wurtsalt ZnZrN2 (P3m1) / r2SCAN / calculated lowest direct bandgap 3.10 eV
tetragonal AgCu2NbSe4 (#111) / HSE06 / calculated lowest direct bandgap 2.70 eV
hexagonal TiReSi (#189) / r2SCAN / rms electron velocity at the Fermi level 3.79 10⁵ m/s / plasma frequency ω_p along a 1.74 eV / plasma energy along the b direction 1.74 eV / plasma energy along the c direction 3.15 eV
rhombohedral ordered CaTe0.5Se0.5 (#160) / r2SCAN+rVV10 / volume 39.0 Å³ per atom